surface reaction CHCHCHCCCHO_ads → CHCCCHO_ads + C$_2$H$_2$_ads over Mo(110) by RPBE//rev-vdW-DF2 (remark: not checked against measurements) → reaction energy at infinite separation of the adsorbed species -0.95 eV
CH$_3$CH$_2$CH(ads) → CH$_3$CH$_2$C(ads) + H(ads) on the Ru(10$\bar{1}$1) surface by r²SCAN+rVV10//rev-vdW-DF2 (remark: not checked against measurements) → reaction energy at infinite separation of the adsorbed species -1.04 eV
amorphous SiO$_2$ surface with an OH density of 4.1 nm⁻², reaction O-H* + HfI4 → O-HfI3* + HI at a full inhibitor layer of acetic acid (bound by AcOH + OH* → C2H3O2* + H2O; 3.4 per nm²), 1.45 nm² supercell by optB88-vdW//r²SCAN+rVV10 (remark: not checked against measurements; one patch of a glass that a learned potential made; the slab has a lower form) → final-state energy with products adsorbed, relative to reactants at infinite separation -1.08 eV, reaction energy to the fully separated products, referenced to the separated reactants -0.56 eV
Si(100)-(2×1), with one H on each dimer atom, reaction Si-H* + HfI4 → Si-HfI3* + HI, 1.18 nm² cell by optB88-vdW//r²SCAN+rVV10 (remark: not checked against measurements) → final-state energy with products adsorbed, relative to reactants at infinite separation 0.75 eV, reaction energy to the fully separated products, referenced to the separated reactants 1.10 eV, product desorption energy 0.35 eV